Simulation summary

Within PBEsol ΔSCF on r2SCAN+rVV10 geometries, a surface Co atom (bonded to H and 9 Co, and to B of the adsorbate; 0.1 Å above the adsorbate-free surface's top heavy atom; one of 2 alike) beside the adsorbed product of the step B2H6 → H* + B2H5* (B2H6 dissociates at its B-H bond) on uncovered (0001) face of cobalt (coverage 1.19 per nm²) (remark: its lab check passed, but had no case like this; the product may have lower forms; about the mean of a spin-split line) is found to have a ΔBE(Co 2p3/2) vs. the substrate peak of -0.13 eV.
Within RPBE on rescaled r2SCAN geometries, an extra N atom in amorphous TaC (in one cell, at the highest saddle of the easiest endless path, with nearby atoms C 1.46, Ta 1.93, Ta 1.96, Ta 2.46 Å away, without zero-point energy) (remark: not checked against measurements; for H in metallic glasses such barriers are mostly above the measured ones; a learned potential made the glass) is found to have an overall activation barrier per atom for permeation from N2 in the gas phase of 2.33 eV.